{"formula": "NbRh", "sg": "Pmma", "case": "In on the Nb site (In_Nb) (site 1 of 2), 1 in 12", "xc": "r2SCAN", "mean density of states in a window of roughly ±0.4 eV centred on E_F [states/eV per atom]": 0.824}
{"formula": "BaScAuS3 (110)", "sg": "Cmcm", "case": "7.6 Å film", "xc": "r2SCAN", "calculated band gap [eV]": 2.04}
{"formula": "RuIr", "sg": "Cm", "case": "Pt on the Ru site (Pt_Ru) (site 5 of 5), 1 in 15", "xc": "PBEsol", "ΔE_sub [eV]": 0.38}
{"formula": "L12 MnPt3", "sg": "Pm-3m", "case": "Li on the Pt site (Li_Pt), 1 in 24", "xc": "HSEsol", "remark": "doubtful: the cells may be in different spin or electronic states, so their differences needn't come from the stated change", "cell spin magnetic moment [μB]": 37.64}
{"formula": "Sc2GaAl2N5", "sg": "Imm2", "case": "neutral N interstitial, 50-atom cell", "xc": "r2SCAN", "cell spin magnetic moment [μB]": 1, "maximum site-projected spin moment [μB]": 0.208}
{"formula": "AgP3O8", "sg": "C2/m", "case": "Pt on the Ag site (Pt_Ag), 1 in 4", "xc": "r2SCAN", "remark": "doubtful", "calculated largest spacing between adjacent energy levels near the Fermi level [eV]": 1.448}
{"formula": "WCoNi2 (100)", "sg": "I4/mmm", "case": "5.2 Å film", "xc": "HSE06", "remark": "doubtful: the cells may be in different spin or electronic states, so their differences needn't come from the stated change", "mean density of states in a window of roughly ±0.2 eV centred on E_F [states/eV per atom]": 0.332}
{"formula": "TiCoAs", "sg": "Pnma", "case": "(010) surface, 5.5 Å film", "xc": "r2SCAN+rVV10", "mean density of states in a window of roughly ±0.2 eV centred on E_F [states/eV per atom]": 1.115}
{"formula": "ZnSeF (100)", "sg": "C2", "case": "17.0 Å film", "xc": "PBEsol", "γ_surf [J m⁻²]": 0.37}
{"formula": "V3Mo3Sb2", "sg": "R32", "case": "(10-10) surface, 8.1 Å film", "xc": "LDA", "calculated band gap [eV]": 0.00}
{"formula": "HfTiMoCo (110)", "sg": "F-43m", "case": "8.8 Å film", "xc": "LDA", "WF [eV]": 4.10}
{"formula": "ordered Ge0.75Si0.25 (010)", "sg": "Pmm2", "case": "19.5 Å film, hydrogen-capped", "xc": "HSE06", "calculated E_g (direct) [eV]": 0.845}
{"formula": "KY2MnO5", "sg": "Immm", "xc": "optB86b-vdW", "magnetic moment [μB per atom]": 0.44}
{"formula": "KCuCl2", "sg": "R-3m", "xc": "HSE06", "remark": "doubtful: it includes the strain energy of another functional's geometry", "formation energy [eV atom⁻¹]": -1.36}
{"formula": "BaMgInGa3", "sg": "P3m1", "xc": "r2SCAN", "mean density of states in a window of roughly ±0.4 eV centred on E_F [states/eV per atom]": 0.458, "mixing energy relative to BaMgGa4 and BaMgIn4 in the P6/mmm structure [meV atom⁻¹]": 25.81}
{"formula": "LaLu2AlO6 (110)", "sg": "Pmn2_1", "case": "9.3 Å film", "xc": "HSE06", "calculated E_g (direct) [eV]": 3.642}